Simulation summary

When TlCd₂PaO₆ (R3) is calculated with r2SCAN, the effective mass of holes in the a–b plane is 1.5 m_e and the c-axis hole effective mass is 1.2 m_e.
We ran r2SCAN on SrRh2B2 (Fddd) and found that its optical absorption per unit volume of a small spherical particle in water between 400 and 700 nm is 15 μm²/μm³ and its optical absorption per unit volume of a small spherical particle in water between 700 and 1350 nm is 6.1 μm²/μm³.